DFT results

Sr3CaMg4O8 (Pm) / PBEsol / formation energy -2.77 eV/atom
In2Ga3Al3Sb8 (P3m1) / PBEsol+D3 (remark: doubtful: it includes the strain energy of another functional's geometry) / formation energy -0.08 eV/atom
Sc4PdNi3 (R-3m, No. 166) / MACE-MPA-0 (machine-learned potential) / formation energy -0.59 eV/atom
KRbMnF5 (Pmmm, No. 47) / HSE06 / formation energy -2.88 eV/atom
ScHfRuIn (P4mm, No. 99) / PBEsol / formation energy -0.54 eV/atom
ZrNiAs (Cmcm, No. 63) / SCAN+rVV10 / formation energy -0.63 eV/atom
SrTiH4 (R-3m) / optB88-vdW / formation energy -0.39 eV/atom
Ga4BN2As3 (R3m, No. 160) / PBEsol / formation energy 0.25 eV/atom
MnSe (P63/mmc, No. 194) / r2SCAN (remark: not the ground state; doubtful: it relaxed to a cell whose proportions differ from the given one's by over 8%) / formation energy -0.86 eV/atom; vs experimental value: MnSe (α, Fm-3m): formation enthalpy -177.9 kJ/mol (298.15 K, evaluated from high-temperature and solubility data)
Li2MgSiS4 (I-4, No. 82) / PET-MAD-S 1.6 (machine-learned potential) / formation energy -1.36 eV/atom
Sr3CaNi4O8 (Pm, No. 6) / r2SCAN / formation energy -2.05 eV/atom
Nb2CSe2 (R-3m, No. 166), initial symmetry R-3m / rVV10 / formation energy -0.76 eV/atom
Zr6RuCd2 (P-62m) / SCAN (remark: doubtful: it includes the strain energy of another functional's geometry) / formation energy -0.24 eV/atom
NbSTe (Imma, No. 74) / AM05 (remark: doubtful: it includes the strain energy of another functional's geometry) / formation energy -0.36 eV/atom
Ti3In2 (R-3m, No. 166) / PET-OMat-S (machine-learned potential) / formation energy -0.10 eV/atom
In3SnBi (P21/m, No. 11) / LDA (remark: doubtful: it includes the strain energy of another functional's geometry) / formation energy 0.04 eV/atom
NbGe2 (Pnma, No. 62) / HSE06 / formation energy -0.30 eV/atom; vs experimental value: NbGe2 (P6222): formation enthalpy -20.8 kcal/mol (298 K)
LiTiCoSn (F-43m, No. 216) / PET-OMat-S (machine-learned potential) / formation energy -0.43 eV/atom
Co2Al2Si (P-3m1, No. 164) / PBEsol / formation energy -0.59 eV/atom
Mn2Pb3Se3Te2 (R-3m) / PET-OMat-S (machine-learned potential) / formation energy -0.35 eV/atom
KSnTa2O6 (Fm-3m, No. 225) / PBEsol / formation energy -2.43 eV/atom
Li2SnF6 (R3, No. 146) / PBEsol / formation energy -2.73 eV/atom
NaHgSe (C2/m) / PET-MAD-S 1.6 (machine-learned potential) / formation energy -0.73 eV/atom
U2Nb (I4/mmm, No. 139) / optPBE-vdW / formation energy 0.11 eV/atom